WC run on Al12Ag3Au (space group Im-3m) (remark: doubtful: it includes the strain energy of another functional's geometry) finished: E_mix (ref. Al3Ag and Al3Au, both Pm-3m) = 1.422 meV/atom